Computed values

According to ωB97X-D3(BJ), gaseous AsBr2⁺ (singlet, cation of: arsenic dibromide) has a centre-to-ligand As–Br distance of 2.209 Å and an angle between two As–Br bonds of 103 °. At the ωB97X-D3(BJ) level, gaseous AsBr3⁺ (doublet, cation of: arsenic tribromide) shows a centre-to-ligand As–Br distance of 2.231 Å and an angle between two As–Br bonds of 110 °.